Crystal; Space group; Case; Method; Remark; Ballistic conductance per width (Fermi level shifted by -0.2 eV) [G₀/nm]; Ballistic conductance per width (Fermi level shifted by -0.1 eV) [G₀/nm]; Ballistic conductance per width (Fermi level shifted by +0.1 eV) [G₀/nm]; Ballistic conductance per width (Fermi level shifted by +0.2 eV) [G₀/nm]
ScAl; Pm-3m; free-standing 2.87 nm thick (100) film, 17 atomic layers, both faces Al-terminated, 300 K, current along [011]; r2SCAN; not checked against measurements; 15.8; 15.2; 13.8; 13.9
TaN; P-6m2; free-standing 3.03 nm thick (0001) film, 21 atomic layers, both faces Ta-terminated, 300 K, current along [1-100]; RPBE on rescaled r2SCAN geometries; "not checked against measurements; functionals differ widely on its moments"; 12.6; 11.3; 7.94; 6.74